{"compound": "vacant Ga site near the interface of pseudomorphic Al0.5Ga0.5N on GaN(0001)", "system": "1.0 Å inside Al0.5Ga0.5N, measured from interface 2 with the N-polar (000-1) face of GaN, bonded to 4 N", "method": "DFT (r2SCAN)", "remark": "one site in one model; a metastable level in HSE06; the defect moves or rebonds away from this site; the same calculation in HSE06 missed its lab check", "thermodynamic charge-state transition energy (+3/+2) from the valence band top of GaN [eV]": 0.28}
{"compound": "H-decorated N vacancy near the interface of Al0.25Ga0.75N grown pseudomorphically on GaN(0001)", "system": "1.6 Å into the Al0.25Ga0.75N from interface 2, the N face, (000-1), of GaN against Al0.25Ga0.75N", "method": "DFT (r2SCAN)", "remark": "one site in one model; the passivant doesn't stay bonded at the defect; the same calculation in HSE06 missed its lab check", "thermodynamic charge-state transition energy (+2/0) from the valence band top of GaN [eV]": 1.65}
{"compound": "Si on Ga's site with added H near the interface of Al2O3 on GaN(0001)", "system": "at a depth of 0.9 Å in GaN, measured from interface 1 between its Ga face (0001) and Al2O3", "method": "TASK", "remark": "one site in one model; a metastable level in HSE06; the passivant doesn't stay bonded at the defect; the same calculation in HSE06 missed its lab check", "thermodynamic charge-state transition energy (+1/0) from the valence band top of GaN [eV]": 0.88}
{"compound": "nitrogen vacancy (V_N) in the vicinity of the HfO2/GaN(0001) interface", "system": "d = 1.5 Å from interface 1 into GaN, (0001) Ga-face of GaN abutting HfO2, NN: 4 Ga", "method": "TASK", "remark": "one site in one model; a metastable level in HSE06; the defect moves or rebonds away from this site; includes a wider rearrangement of the stack; not converged with the cell's size; the same calculation in HSE06 missed its lab check", "thermodynamic charge-state transition energy (+3/+2) from the valence band top of GaN [eV]": 1.19}
{"compound": "•N≡Ga3 dangling bond with an added F, near the interface of SiO2 on polar-face GaN", "system": "at a depth of 1.1 Å in GaN, measured from interface 2 between its N face (000-1) and SiO2", "method": "TASK", "remark": "one site in one model; one charge is only metastable; a lower structure may be missing; the carrier is trapped on other atoms nearby; the same calculation in HSE06 missed its lab check", "thermodynamic charge-state transition energy (+2/+1) from the valence band top of GaN [eV]": -1.35}